Calculated properties

Formula & System & Method & Remark & Result \\
\hline
CoSi2(111) without adsorbates, its outer trilayer consisting of one Co plane between two Si planes & surface Si atom (bonded to H, 3 Co and 2 Si, and to Ge of the adsorbate; 0.1 Å below the adsorbate-free surface's top heavy atom) beside reacted GeH4 (split into GeH2 (on Co and Si) and 2 × H (on Si)), coverage 0.91 per nm² & r2SCAN on r2SCAN+rVV10 geometries & other products may be lower & Bader charge of Si (ground state) 0.89 e; Bader charge of Si (with the core hole, counting its charge) -0.15 e \\
the second intermediate in the aqueous cleavage of the Si-C bond of SiF3-CH3 (a cluster model of a low-k organosilicate) by HF2⁻ & 3 further explicit waters, etchant at 1 mol/L, associative path; at this point: adduct & ωB97M-V/SMD//B3LYP-D4 & - & Si-C Wiberg bond order (bond to the leaving group) 0.70; intrinsic atomic orbital charge on the central Si 1.90 e; intrinsic atomic orbital charge on the leaving C -0.93 e \\
a-In–Ga–Zn–O with cation ratio In:Ga:Zn = 1:3:6 & O vacancy (charge +2) & r2SCAN meta-GGA & not checked against measurements; a learned potential made the glass; without the cell's charged background, about 0.2 eV higher per unit of positive charge; with the core hole its sign may differ; some sites aren't minima in HSE06; some sites include a lasting rearrangement of the glass & initial-state O 1s binding-energy shift (averaged over the O within 4 Å of the defect, relative to the same atoms without it, mean over 17 sites) 0.13 eV; initial-state O 1s binding-energy shift (averaged over the O within 4 Å of the defect, relative to the same atoms without it, lowest of 17 sites) -0.17 eV; initial-state O 1s binding-energy shift (averaged over the O within 4 Å of the defect, relative to the same atoms without it, highest of 17 sites) 0.33 eV \\
elementary step TiF4* + AlH3* → AlH3F* + TiF3* on the Al-terminated (110) surface of γ-TiAl & - & rev-vdW-DF2 & this method puts whole depositions too far uphill; a bond is so stretched that an adsorbate may be little more than its pieces & reaction energy (each species adsorbed separately) 0.13 eV \\
hydrogen interstitial defect in a-In-Zn-O, In/Zn = 1/5 & 150-atom sample no. 4, Fermi level at the conduction band minimum, against ½H2 & HSE06 hybrid DFT & a learned potential made the glass; not checked against measurements & formation energy at the most stable site (charge +1) -1.13 eV; formation energy at the most stable site (charge -1, counting only the hydride at -1) 0.67 eV \\
one additional C atom incorporated in an amorphous W2N matrix & in one cell, at the most stable site, with nearby atoms W 2.04, W 2.05, W 2.17, W 2.21, W 2.22, W 2.42 Å away, without zero-point energy & r2SCAN meta-GGA & not checked against measurements; a learned potential made the glass & solution energy at the most stable site (per atom, from diamond) -0.27 eV \\
amorphous Al2O3 surface bearing 7.2 OH per square nanometre & etch step *Al + *OH + HF(g) + NH3(g) → *Al-F + H2O(g) + NH3(g) (HF turning OH into H2O, with NH3 as the proton's relay), 1.11 nm² cell & RPBE//r2SCAN+rVV10 & not checked against measurements; a barrierless path may exist; one patch of a glass that a learned potential made; the surface is metastable, as it has a lower form & activation barrier (from the adsorbed state) 0.21 eV; transition-state energy (relative to the separated reactants) -0.62 eV; reverse barrier (from the adsorbed products) 0.29 eV; overall barrier (largest rise from any state to a later one, desorption included) 0.24 eV \\
PtF3 adsorbed on Si-terminated PtSi(011) (axes b < a < c) & - & r2SCAN+rVV10//rev-vdW-DF2 & the same calculation in rev-vdW-DF2 missed its lab check; some starts fell apart, so it may be short-lived & adsorption energy (negative if bound) -5.74 eV; formation energy (against Pt(s), HF(g) and H2(g)) 0.19 eV \\